First-principles data

| compound | space group | case | method | remark | result |
|---|---|---|---|---|---|
| 2H-WS$_{2}$ | P6$_{3}$/mmc | Cl-Nb pair (Cl$_\text{S}$–Nb$_\text{W}$), 2H polytype, at the measured lattice, charge 0, atom: S with 2 W at 2.40 Å and 1 Nb at 2.44 Å, 2.4 Å from the defect | PBEsol ΔSCF on r2SCAN geometries | such values missed their lab check, which had only other elements | core-level S 2p binding-energy shift (relative to the perfect crystal) -0.28 eV |
| monoclinic HfO$_{2}$ | - | S-Li pair (S$_\text{O}$–Li$_\text{i}$), charge +1, on the O site with 3 Hf at 2.04 to 2.14 Å, atom: S with 5 Hf at 2.37 to 3.27 Å, 7 O at 2.66 to 2.98 Å and 1 Li at 2.68 Å, part of the defect | PBEsol ΔSCF on r2SCAN geometries | such values missed their lab check, which had only other elements | core-level S 2p binding-energy shift (relative to S on O's site at charge 0) 0.25 eV |
| wurtzite AlN | P63mc | S on N's site next to Si on Al's site, charge 0, atom: S with 3 Al at 2.20 to 2.24 Å and 1 Si at 2.50 Å, part of the defect | r2SCAN ΔSCF | such values missed their lab check, which had only other elements | core-level S 2p binding-energy shift (relative to S on N's site at charge +1) -0.94 eV; initial-state part of the S 2p shift (relative to S on N's site at charge +1) -0.80 eV; final-state (screening) part of the S 2p shift (relative to S on N's site at charge +1) -0.14 eV |
| beta-Ga2O3 | C2/m | N on O's site next to S on O's site, charge +1, on the O site with 3 Ga at 1.84 to 1.94 Å, atom: S with 1 N at 1.73 Å and 3 Ga at 2.26 to 2.31 Å, part of the defect | HSE06 ΔSCF on r2SCAN geometries | such values missed their lab check, which had only other elements | core-level S 2p binding-energy shift (relative to S on O's site at charge 0) 2.94 eV |